Co3Si2Ge [P-3m1] by HSE06 (remark: doubtful: it includes the strain energy of another functional's geometry) -> excess enthalpy over a mechanical mixture of Pm-3m CoSi and Pm-3m CoGe 27.91 meV per atom